DFT results

hydrogen interstitial defect in amorphous In-Ga-Mg oxide of metal composition In:Ga:Mg = 1:1:1, sample-averaged value by HSE06 + transition-state theory with r²SCAN prefactors (remark: a learned potential made the glass; the activation energy is too high, to judge by measurements on In-Ga-Zn oxides) -> Arrhenius E$_{a}$ of defect diffusivity D, charge +1, 100–400 °C 1.39 eV